Computed values

RPBE//rev-vdW-DF2 run on AlCl adsorbed on Rh(100), 1.16 nm² surface supercell (remark: not checked against measurements; the surface itself rearranges) finished: integral adsorption energy per adsorbate at 12.9 nm⁻² (negative if bound) = -2.25 eV
RPBE//rev-vdW-DF2 run on an adlayer of cod on Ir(100), 1.19 nm² cell, cod: 1,5-cyclooctadiene (remark: not checked against measurements; lies above a mixture of thinner and denser layers in rev-vdW-DF2) finished: integral adsorption energy per adsorbate at 2.5 nm⁻² (negative if bound) = -0.20 eV
optB88-vdW//rev-vdW-DF2 run on an adlayer of NH3 on Al-terminated NiAl(100), 1.0 nm² cell (remark: not checked against measurements) finished: integral adsorption energy per adsorbate at 7.0 nm⁻² (negative if bound) = -0.89 eV, integral adsorption energy per adsorbate at 8.0 nm⁻² (negative if bound) = -0.77 eV
r2SCAN+rVV10//rev-vdW-DF2 run on CO adlayer on the Al-terminated Ni2Al3(10-11) surface, 1.21 nm² surface supercell (remark: not checked against measurements; the surface itself rearranges; a forced packing, past saturation) finished: integral adsorption energy per adsorbate at 14.1 nm⁻² (negative if bound) = -0.63 eV
RPBE//rev-vdW-DF2 run on layer of adsorbed NO on the Al/Cu-terminated (001) facet of η2-CuAl (lattice axes ordered b < c < a), 1.23 nm² surface supercell (remark: not checked against measurements) finished: integral adsorption energy per adsorbate at 0.8 nm⁻² (negative if bound) = -1.79 eV
r2SCAN+rVV10//rev-vdW-DF2 run on adlayer of AlCl on Al/Cu-terminated θ-CuAl2(101), 1.41 nm² surface supercell (remark: not checked against measurements; lies above a mixture of thinner and denser layers in rev-vdW-DF2) finished: integral adsorption energy per adsorbate at 2.8 nm⁻² (negative if bound) = -2.43 eV
RPBE//rev-vdW-DF2 run on an adlayer of MoO2 on Mo(111), 1.2 nm² cell (remark: not checked against measurements) finished: integral adsorption energy per adsorbate at 8.3 nm⁻² (negative if bound) = -4.79 eV, integral adsorption energy per adsorbate at 10.0 nm⁻² (negative if bound) = -4.53 eV, integral adsorption energy per adsorbate at 10.8 nm⁻² (negative if bound) = -4.37 eV, integral adsorption energy per adsorbate at 11.6 nm⁻² (negative if bound) = -4.13 eV
rev-vdW-DF2 run on Ti5Si3(0001) slab with Si/Ti termination and a NO adsorbate layer, 1.44 nm² surface supercell (remark: not checked against measurements; the program warned about an electronic state) finished: integral adsorption energy per adsorbate at 0.7 nm⁻² (negative if bound) = -4.75 eV, integral adsorption energy per adsorbate at 1.4 nm⁻² (negative if bound) = -4.74 eV, integral adsorption energy per adsorbate at 4.2 nm⁻² (negative if bound) = -3.63 eV, integral adsorption energy per adsorbate at 5.6 nm⁻² (negative if bound) = -3.33 eV, integral adsorption energy per adsorbate at 6.9 nm⁻² (negative if bound) = -3.12 eV
rev-vdW-DF2 run on an adlayer of CH3 on Al/Ru-terminated RuAl(110), 1.01 nm² cell (remark: not checked against measurements) finished: integral adsorption energy per adsorbate at 10.9 nm⁻² (negative if bound) = -1.63 eV, integral adsorption energy per adsorbate at 11.8 nm⁻² (negative if bound) = -1.46 eV